HSE06 on r2SCAN+rVV10 geometries run on Hf0.5Zr0.5O2 in the monoclinic P21/c phase with cation-site fractions of 12.5% Al and 6.25% Ce and a compensating O-site vacancy fraction of 3.12%, fully relaxed Hf13Zr13Al4Ce2O62 supercell, one special quasi-random structure (remark: not checked against measurements) finished: calculated band gap E_g (counting any defect levels) = 3.60 eV
HSE06 on r2SCAN+rVV10 geometries run on tetragonal P42/nmc HfO2 with Ga and Ta substituting 12.5% and 12.5% of the cations, respectively, fully relaxed Hf24Ga4Ta4O64 supercell, one special quasi-random structure (remark: not checked against measurements; the tetragonal cell is distorted, and is tetragonal only on average) finished: calculated band gap E_g (counting any defect levels) = 5.45 eV
HSE06 on r2SCAN+rVV10 geometries run on tetragonal polymorph of ZrO2 (P42/nmc) with silicon replacing 6.25% of the host cations, coherent with the (111) plane of the polar phase at 0% biaxial strain, in its own most stable orientation, one SQS supercell (Zr30Si2O64) (remark: not checked against measurements) finished: calculated band gap E_g (counting any defect levels) = 5.77 eV
HSE06 on r2SCAN+rVV10 geometries run on wurtzite ZnO with 25% Cd on the cation sublattice, zero pressure, single Zn36Cd12O48 SQS realization, lowest switching path found with all atoms free to move independently, 48 f.u. finished: calculated band gap E_g (at the transition state) = 2.04 eV
HSE06 on r2SCAN+rVV10 geometries run on polar orthorhombic Hf0.5Zr0.5O2 doped with 6.25% Sc (cation-site basis) with both compensating (1.56%) and uncompensated (3.12%) vacancies on the O sites, fully relaxed Hf15Zr15Sc2O61 supercell, one special quasi-random structure (remark: not checked against measurements) finished: calculated band gap E_g (counting any defect levels) = 2.07 eV
HSE06 on r2SCAN+rVV10 geometries run on polar orthorhombic (Pca21) Hf0.5Zr0.5O2 with Ce on 6.25% of the cation sites, (001) film at -3% biaxial strain, one quasi-random Hf15Zr15Ce2O64 cell, lowest unconstrained path found for polarization reversal in 32 formula units finished: calculated band gap E_g (at the transition state) = 4.09 eV
PBEsol run on zinc blende AlN with Zn on 4.17% of the cation sites and Hf on 4.17% of the cation sites, stress-free, one quasi-random Al44Zn2Hf2N48 cell (remark: the same calculation in HSE06 missed its lab check) finished: calculated band gap E_g (counting any defect levels) = 1.96 eV
HSE06 run on Ti-substituted wurtzite Al0.67Sc0.33N (cation-site fraction 12.5%) with compensating cation vacancies (cation-site fraction 4.17%), fully relaxed Al24Sc16Ti6N48 supercell, one special quasi-random structure (remark: this method missed its lab check) finished: calculated band gap E_g (counting any defect levels) = 3.33 eV
LDA run on layered hexagonal (held flat) Al0.67Sc0.33N with Gd on 8.33% of the cation sites, stress-free, one quasi-random Al28Sc16Gd4N48 cell (remark: the same calculation in HSE06 missed its lab check; 4f levels left out) finished: calculated band gap E_g (counting any defect levels) = 1.02 eV
HSE06 on r2SCAN+rVV10 geometries run on antiparallel-stacked HfS2 bilayer in the AbC AcB configuration, biaxially strained by -2%, stacking written from the bottom layer up, anion sites capitalized (remark: not checked against measurements) finished: calculated band gap E_g = 1.75 eV
r2SCAN+rVV10 run on Sc,Ta-codoped polar orthorhombic Hf0.5Zr0.5O2 (Pca2₁) with 3.12% Sc and 3.12% Ta on the cation sites, fully relaxed Hf15Zr15ScTaO64 supercell, one special quasi-random structure (remark: not checked against measurements) finished: calculated band gap E_g (counting any defect levels) = 4.20 eV
DD-PBE0 on r2SCAN+rVV10 geometries run on anatase TiO2 co-doped with 1 Ga and 1 Sb on Ti sites per 8 formula units, most stable configuration found, cell and ions fully relaxed, P-42m symmetry (remark: not checked against measurements) finished: calculated band gap E_g = 3.80 eV
HSE06 on r2SCAN+rVV10 geometries run on layered hexagonal (held flat) AlN with Sc on 27.1% of the cation sites, clamped to the wurtzite phase's (0001) plane at -1% biaxial strain, one quasi-random Al35Sc13N48 cell (remark: this method missed its lab check) finished: calculated band gap E_g (counting any defect levels) = 2.77 eV
HSE06 on r2SCAN+rVV10 geometries run on 6.25 cat.% Al + 3.12 cat.% Ce co-doped tetragonal HfO2 (P42/nmc) with compensating O vacancies on 1.56% of O sites, fully relaxed Hf29Al2CeO63 supercell, one special quasi-random structure (remark: not checked against measurements; the tetragonal cell is distorted, and is tetragonal only on average) finished: calculated band gap E_g (counting any defect levels) = 4.00 eV
PBEsol run on non-polar orthorhombic (Pbcn) HfO2 with Fe on 18.8% of the cation sites and compensating vacancies on 4.69% of the O sites, stress-free, one quasi-random Hf26Fe6O61 cell (remark: not checked against measurements) finished: calculated band gap E_g (counting any defect levels) = 0.70 eV
LDA run on ZB GaN containing titanium dopants on 18.8% of cation sites and compensating cation vacancies at a site fraction of 6.25%, fully relaxed Ga36Ti9N48 supercell, one special quasi-random structure (remark: the same calculation in HSE06 missed its lab check) finished: calculated band gap E_g (counting any defect levels) = 1.49 eV
PBEsol run on vacancy-compensated Y-doped Hf0.5Zr0.5O2 in the antipolar Pbca structure, 18.8% Y on cation sites, 4.69% V_O on O sites, fully relaxed Hf13Zr13Y6O61 supercell, one special quasi-random structure (remark: not checked against measurements; the antipolar phase is strongly distorted; a more distorted form of the stress-free antipolar phase is lower) finished: calculated band gap E_g (counting any defect levels) = 3.74 eV
r2SCAN+rVV10 run on polar orthorhombic (Pca2_1) ZrO2, Gd on 6.25% of cation sites, Ga on 6.25% of cation sites, compensating O vacancies on 3.12% of O sites, fully relaxed Zr28Gd2Ga2O62 supercell, one special quasi-random structure (remark: not checked against measurements; 4f levels left out) finished: calculated band gap E_g (counting any defect levels) = 3.99 eV
HSE06 on r2SCAN+rVV10 geometries run on wurtzite AlN with 16.7% Dy on the cation sublattice, zero pressure, single Al40Dy8N48 SQS realization, lowest switching path found with all atoms free to move independently, 48 f.u. (remark: 4f levels left out) finished: calculated band gap E_g (at the transition state) = 4.19 eV
HSE06 run on tetragonal polymorph of HfO2 (P42/nmc) with tellurium replacing 12.5% of the host cations, fully relaxed Hf28Te4O64 supercell, one special quasi-random structure (remark: not checked against measurements; the tetragonal cell is distorted, and is tetragonal only on average) finished: calculated band gap E_g (counting any defect levels) = 4.89 eV
HSE06 run on tetragonal (P42/nmc) HfO2 with Ce on 3.12% of the cation sites, stress-free, one quasi-random Hf31CeO64 cell (remark: not checked against measurements) finished: calculated band gap E_g (counting any defect levels) = 4.42 eV
HSE06 on r2SCAN+rVV10 geometries run on wurtzite ZnO with 8.33% Cd on the cation sublattice, zero pressure, single Zn44Cd4O48 SQS realization, lowest switching path found with all atoms free to move independently, 48 f.u. finished: calculated band gap E_g (at the transition state) = 2.37 eV
r2SCAN+rVV10 run on the 180° domain wall on (31-40) in wurtzite BeO, an IDB* with a kink every 3½ cells, whose step moves those kinks, at -4% biaxial strain across the polar axis (remark: not checked against measurements; small changes of the gap are unreliable) finished: calculated band gap E_g (of a single domain, on the supercell's k-mesh) = 9.02 eV, calculated band gap E_g (with the walls, on the supercell's k-mesh) = 9.07 eV, valence band maximum relative to that of a single domain = -0.04 eV, CBM relative to the single-domain CBM = 0.01 eV
HSE06 on r2SCAN+rVV10 geometries run on polar orthorhombic (Pca21) Hf0.5Zr0.5O2 with Ca on 3.12% of the cation sites and compensating vacancies on 1.56% of the O sites, (111) film at +2% biaxial strain, one quasi-random Zr16Hf15CaO63 cell, uniform polarization reversal with the polar and spacer layers swapping roles (remark: another path to the same state is lower) finished: calculated band gap E_g (at the transition state) = 5.34 eV
HSE06 on r2SCAN+rVV10 geometries run on wurtzite GaN with 33.3% Sc on the cation sublattice, the Sc atoms filling neighboring basal planes in turn, variable-cell relaxation to zero stress, Ga32Sc16N48 supercell (remark: this method missed its lab check) finished: calculated band gap E_g (counting any defect levels) = 3.61 eV
HSE06 on r2SCAN+rVV10 geometries run on Ba4Zr3O10 (I4/mmm) finished: calculated band gap E_g = 4.72 eV
r²SCAN run on non-polar orthorhombic (Pbcn) HfO2 with Bi on 12.5% of the cation sites and compensating vacancies on 3.12% of the O sites, stress-free, one quasi-random Hf28Bi4O62 cell (remark: not checked against measurements) finished: calculated band gap E_g (counting any defect levels) = 3.25 eV
HSE06 on r2SCAN+rVV10 geometries run on polar orthorhombic (Pca21) Hf0.5Zr0.5O2 with Mg on 3.12% of the cation sites and compensating vacancies on 1.56% of the O sites, clamped to the polar phase's (111) plane at +3% biaxial strain, in its own lowest orientation, one quasi-random Zr16Hf15MgO63 cell (remark: not checked against measurements) finished: calculated band gap E_g (counting any defect levels) = 5.27 eV
HSE06 on r2SCAN+rVV10 geometries run on wurtzite AlN with Zn on 8.33% of the cation sites and Si on 8.33% of the cation sites, (0001) film at -3% biaxial strain, one quasi-random Al40Zn4Si4N48 cell, uniform polarization reversal through the layered hexagonal structure finished: calculated band gap E_g (at the transition state) = 4.38 eV
HSE06 run on tetragonal (P42/nmc) Hf0.5Zr0.5O2:La with La at a cation-site fraction of 18.8% and compensating V_O at an O-site fraction of 4.69%, fully relaxed Hf13Zr13La6O61 supercell, one special quasi-random structure (remark: not checked against measurements; the tetragonal cell is distorted, and is tetragonal only on average; nearer to cubic than to tetragonal) finished: calculated band gap E_g (counting any defect levels) = 5.22 eV
r2SCAN+rVV10 run on tetragonal polymorph of ZrO2 (P42/nmc) with titanium replacing 6.25% of the host cations, fully relaxed Zr30Ti2O64 supercell, one special quasi-random structure (remark: not checked against measurements) finished: calculated band gap E_g (counting any defect levels) = 3.82 eV
DD-PBE0 on r2SCAN+rVV10 geometries run on 8-formula-unit anatase TiO2 cell containing 2 Bi_Ti and 1 oxygen vacancy (V_O), most stable configuration found, cell and ions fully relaxed, P-1 symmetry (remark: not checked against measurements; the anatase cell is probably only metastable) finished: calculated band gap E_g = 3.69 eV